{"formula": "cubic Cr3Ge", "sg": "Pm-3n, #223", "experiment": "superconducting temperature = 1.2 K (A15, highest reported, composition may deviate from 3:1)", "xc": "anisotropic Eliashberg theory in PBEsol", "Tc obtained by solving the anisotropic Eliashberg equations [K]": 0.8}